Calculations on Ba₆Ag₂Ga (space group Fmmm) with r²SCAN+rVV10 yield a normalized volume derivative of the magnetic moment, (V/M)(dM/dV) of 1.19 and a bulk modulus of 16.6 GPa.
Calculations on VPtGe (space group P2₁/m) with r2SCAN yield a normalized volume derivative of the magnetic moment, (V/M)(dM/dV) of 2.54 and a bulk modulus of 167 GPa.